Ba3ScTe5 in P6_3/mcm, #193; r2SCAN with spin–orbit coupling (remark: The undoped crystal's own electrons and holes change the coefficient by 10 μV/K or more up to 10²⁰ per cm³ at 300 K, up to 10²¹ at 600 K and up to 10²¹ at 900 K, and the second set's often at heavier doping and lower temperature too. Those values, of which some even have their sign reversed, hang on the overlap, and on giving electrons and holes the same relaxation time. r2SCAN can close a real gap. HSE06 gives these bands no gap); undoped conductivity over relaxation time (300 K) 140 ×10¹⁸ per Ω m s; undoped conductivity over relaxation time (600 K) 140 ×10¹⁸ per Ω m s; undoped conductivity over relaxation time (900 K) 140 ×10¹⁸ per Ω m s
MgHgS2 in R3m; HSE06 with spin–orbit coupling; undoped conductivity over relaxation time (a, 900 K) 0.00024 ×10¹⁸ per Ω m s; undoped conductivity over relaxation time (c, 900 K) 0.00015 ×10¹⁸ per Ω m s